{"compound": "Ba5Sb3", "space_group": "No. 193", "system": "neutral barium vacancy defect (Vac_Ba) (14-fold site), supercell of 32 atoms", "method": "r2SCAN meta-GGA", "average displacement of first-nearest-neighbor atoms away from the defect site [Å]": -0.102, "greatest distance moved by any host atom [Å]": 0.452}
{"compound": "Pt4Mo5", "space_group": "No. 139", "system": "(110)-oriented surface, 17.7 Å slab", "method": "HISS", "remark": "doubtful: it includes the strain energy of another functional's geometry", "surface energy σ [J/m²]": 2.32}
{"compound": "ZrSrSe3", "space_group": "No. 62", "system": "(010)-oriented surface, 7.9 Å slab", "method": "N12", "remark": "doubtful: it includes the strain energy of another functional's geometry", "surface energy σ [J/m²]": 0.42}
{"compound": "GaB2As2Sb", "space_group": "Imm2", "method": "PET-MAD-S 1.6 (machine-learned potential)", "lowest q = 0 optical phonon frequency ν_opt (minus sign if imaginary) [1/cm]": 96.10}
{"compound": "Zn2ZrMg", "system": "(110)-oriented film, thickness ~12 Å, Ag replacing the outermost Mg atoms", "method": "DFT (PBEsol)", "near-Fermi-level density of states (DOS, window half-width ≈ 0.2 eV) [states/eV per atom]": 0.580}
{"compound": "Ga2InP2Sb", "space_group": "No. 8", "method": "HSE06 hybrid DFT", "calculated widest band gap in the vicinity of the Fermi level [eV]": 1.163, "calculated ε(lowest unoccupied) − ε(highest occupied) [eV]": 1.163}
{"compound": "RhBa2", "space_group": "No. 164", "system": "neutral rhodium vacancy defect (Vac_Rh) (site 2 of 2), supercell of 36 atoms", "method": "WC", "near-Fermi-level density of states (DOS, window half-width ≈ 0.4 eV) [states/eV per atom]": 0.608}
{"compound": "Cd2HgSe2Te", "space_group": "Cm", "system": "(010) surface, 4.4 Å film", "method": "HSE06 hybrid DFT", "⟨dNN⟩ [Å]": 2.616, "distance between the top and bottom atomic planes of the slab [Å]": 3.048, "minimum interatomic distance [Å]": 2.577}
{"compound": "ordered Cd0.5Zn0.5S0.75Se0.25", "space_group": "No. 160", "method": "DFT-LDA", "calculated widest band gap in the vicinity of the Fermi level [eV]": 0.277, "calculated ε(lowest unoccupied) − ε(highest occupied) [eV]": 0.277}
{"compound": "GaBa4O", "space_group": "No. 31", "system": "(110)-oriented surface, 12.4 Å slab", "method": "optB88-vdW", "work function φ [eV]": 1.12}
{"compound": "Ag5Pd2La4", "space_group": "No. 10", "system": "(100)-oriented surface, 14.8 Å slab", "method": "r2SCAN meta-GGA", "work function φ [eV]": 3.50}
{"compound": "RhCa2", "space_group": "No. 225", "system": "platinum on the rhodium site (Pt_Rh), 1/16 substitution", "method": "OFR2", "near-Fermi-level density of states (DOS, window half-width ≈ 0.4 eV) [states/eV per atom]": 0.613}
{"compound": "wolframite-type WNiO4", "system": "(010)-oriented surface, 16.9 Å slab", "method": "DFT (PBEsol)", "remark": "not the ground state", "E_vac − E_VBM [eV]": 7.21}
{"compound": "Ba3LaIn4", "space_group": "P4/mmm", "method": "DFT (PBEsol)", "V/N [A^3/atom]": 34.6}
{"compound": "CdSiP2 chalcopyrite", "system": "(110)-oriented surface, 10.0 Å slab", "method": "r2SCAN meta-GGA", "E_vac − E_VBM [eV]": 5.64}
{"compound": "Mg3La3Pd2In", "space_group": "P-62m", "system": "(10-10) surface, 19.6 Å film", "method": "MS-B86bl", "near-Fermi-level density of states (DOS, window half-width ≈ 0.2 eV) [states/eV per atom]": 0.784}